Calculated properties

CeF6Zn (space group R-3, no. 148) was studied in r2SCAN shifted to the HSE06 gap, where its direct absorption onset at α = 1 μm⁻¹ equals 4.79 eV, its computed onset energy in excess of the band gap E_g equals 0.25 eV, its direct absorption onset at α = 10 μm⁻¹ equals 4.92 eV, its direct optical absorption coefficient α at λ = 589 nm equals 0.00 per μm and its maximum theoretical PV efficiency for a 0.5-micrometer-thick absorber (direct absorption only) equals 0.0 %.

La2NCl3 (space group Ibam) was studied in r2SCAN shifted to the HSE06 gap, where its direct absorption onset at α = 1 μm⁻¹ equals 4.66 eV, its computed onset energy in excess of the band gap E_g equals 0.19 eV, its direct absorption onset at α = 10 μm⁻¹ equals 4.89 eV, its direct optical absorption coefficient α at λ = 589 nm equals 0.00 per μm and its maximum theoretical PV efficiency for a 0.5-micrometer-thick absorber (direct absorption only) equals 0.0 %.

Within r2SCAN+rVV10 shifted to the HSE06 gap, C10H15ClN4O2S (space group P-1, no. 2) is found to have a direct absorption onset at α = 1 μm⁻¹ of 2.78 eV, a computed onset energy in excess of the band gap E_g of 0.05 eV, a direct absorption onset at α = 10 μm⁻¹ of 3.13 eV, a direct optical absorption coefficient α at λ = 589 nm of 0.00 per μm and a maximum theoretical PV efficiency for a 0.5-micrometer-thick absorber (direct absorption only) of 7.1 %.

Within r2SCAN shifted to the HSE06 gap, Y3Ga5HfO14 (space group P321) is found to have a direct absorption onset at α = 1 μm⁻¹ of 5.57 eV, a computed onset energy in excess of the band gap E_g of 0.07 eV, a direct absorption onset at α = 10 μm⁻¹ of 6.34 eV, a direct optical absorption coefficient α at λ = 589 nm of 0.00 per μm and a maximum theoretical PV efficiency for a 0.5-micrometer-thick absorber (direct absorption only) of 0.0 %.

Within r2SCAN+rVV10 shifted to the HSE06 gap, C4H12F10N2Th2 (space group P21/c, no. 14) is found to have a direct absorption onset at α = 1 μm⁻¹ of 9.16 eV, a computed onset energy in excess of the band gap E_g of 0.10 eV, a direct absorption onset at α = 10 μm⁻¹ of 9.39 eV, a direct optical absorption coefficient α at λ = 589 nm of 0.00 per μm and a maximum theoretical PV efficiency for a 0.5-micrometer-thick absorber (direct absorption only) of 0.0 %.

Within r2SCAN shifted to the HSE06 gap, I3O9Yb (space group P21/c, no. 14) is found to have a direct absorption onset at α = 1 μm⁻¹ of 4.40 eV, a computed onset energy in excess of the band gap E_g of 0.05 eV, a direct absorption onset at α = 10 μm⁻¹ of 7.74 eV, a direct optical absorption coefficient α at λ = 589 nm of 0.00 per μm and a maximum theoretical PV efficiency for a 0.5-micrometer-thick absorber (direct absorption only) of 0.0 %.

Cs3O3SeV (space group P21/m, no. 11) was studied in r2SCAN+rVV10 shifted to the HSE06 gap, where its direct absorption onset at α = 1 μm⁻¹ equals 4.08 eV, its computed onset energy in excess of the band gap E_g equals 0.10 eV, its direct absorption onset at α = 10 μm⁻¹ equals 4.14 eV, its direct optical absorption coefficient α at λ = 589 nm equals 0.00 per μm and its maximum theoretical PV efficiency for a 0.5-micrometer-thick absorber (direct absorption only) equals 0.0 %.

F6ITl (space group R-3m, no. 166) was studied in r2SCAN shifted to the HSE06 gap, where its direct absorption onset at α = 1 μm⁻¹ equals 4.82 eV, its computed onset energy in excess of the band gap E_g equals 0.39 eV, its direct absorption onset at α = 10 μm⁻¹ equals 4.83 eV, its direct optical absorption coefficient α at λ = 589 nm equals 0.00 per μm and its maximum theoretical PV efficiency for a 0.5-micrometer-thick absorber (direct absorption only) equals 0.0 %.

Within r2SCAN+rVV10 shifted to the HSE06 gap, ordered LiI0.75Br0.25 (space group Pmn21, no. 31) is found to have a direct absorption onset at α = 1 μm⁻¹ of 5.55 eV, a computed onset energy in excess of the band gap E_g of 0.02 eV, a direct absorption onset at α = 10 μm⁻¹ of 6.27 eV, a direct optical absorption coefficient α at λ = 589 nm of 0.00 per μm and a maximum theoretical PV efficiency for a 0.5-micrometer-thick absorber (direct absorption only) of 0.0 %.

CsCuCl2 (space group R-3m) was studied in r2SCAN+rVV10 shifted to the HSE06 gap, where its direct absorption onset at α = 1 μm⁻¹ equals 5.53 eV, its computed onset energy in excess of the band gap E_g equals 0.66 eV, its direct absorption onset at α = 10 μm⁻¹ equals 5.87 eV, its direct optical absorption coefficient α at λ = 589 nm equals 0.00 per μm and its maximum theoretical PV efficiency for a 0.5-micrometer-thick absorber (direct absorption only) equals 0.0 %.

Within r2SCAN+U shifted to the HSE06 gap, CrLi3NaO6Sb (space group C2, no. 5) is found to have a direct absorption onset at α = 1 μm⁻¹ of 5.15 eV, a computed onset energy in excess of the band gap E_g of 0.40 eV, a direct absorption onset at α = 10 μm⁻¹ of 6.36 eV, a direct optical absorption coefficient α at λ = 589 nm of 0.00 per μm and a maximum theoretical PV efficiency for a 0.5-micrometer-thick absorber (direct absorption only) of 0.0 %.

Within r2SCAN shifted to the HSE06 gap + spin-orbit coupling, BiCl6Y (space group C2, no. 5) is found to have a direct absorption onset at α = 1 μm⁻¹ of 3.95 eV, a computed onset energy in excess of the band gap E_g of 0.07 eV, a direct absorption onset at α = 10 μm⁻¹ of 3.95 eV, a direct optical absorption coefficient α at λ = 589 nm of 0.00 per μm and a maximum theoretical PV efficiency for a 0.5-micrometer-thick absorber (direct absorption only) of 0.0 %.

Ge2O8Rb3Ta (space group P-3m1, no. 164) was studied in r2SCAN shifted to the HSE06 gap, where its direct absorption onset at α = 1 μm⁻¹ equals 5.43 eV, its computed onset energy in excess of the band gap E_g equals 0.51 eV, its direct absorption onset at α = 10 μm⁻¹ equals 6.00 eV, its direct optical absorption coefficient α at λ = 589 nm equals 0.00 per μm and its maximum theoretical PV efficiency for a 0.5-micrometer-thick absorber (direct absorption only) equals 0.0 %.

C7H19CoN12 (space group P-1, no. 2) was studied in r2SCAN+rVV10 shifted to the HSE06 gap, where its direct absorption onset at α = 1 μm⁻¹ equals 3.62 eV, its computed onset energy in excess of the band gap E_g equals 0.04 eV, its direct absorption onset at α = 10 μm⁻¹ equals 4.44 eV, its direct optical absorption coefficient α at λ = 589 nm equals 0.00 per μm and its maximum theoretical PV efficiency for a 0.5-micrometer-thick absorber (direct absorption only) equals 0.7 %.

Within r2SCAN shifted to the HSE06 gap, Bi2O6Sr (space group P63/mcm, no. 193) is found to have a direct absorption onset at α = 1 μm⁻¹ of 3.11 eV, a computed onset energy in excess of the band gap E_g of 0.51 eV, a direct absorption onset at α = 10 μm⁻¹ of 3.61 eV, a direct optical absorption coefficient α at λ = 589 nm of 0.00 per μm and a maximum theoretical PV efficiency for a 0.5-micrometer-thick absorber (direct absorption only) of 3.0 %.

Within r2SCAN+rVV10 shifted to the HSE06 gap, C4H12Cl3N4O2Rh (space group P-1, no. 2) is found to have a direct absorption onset at α = 1 μm⁻¹ of 4.31 eV, a computed onset energy in excess of the band gap E_g of 0.11 eV, a direct absorption onset at α = 10 μm⁻¹ of 5.42 eV, a direct optical absorption coefficient α at λ = 589 nm of 0.00 per μm and a maximum theoretical PV efficiency for a 0.5-micrometer-thick absorber (direct absorption only) of 0.0 %.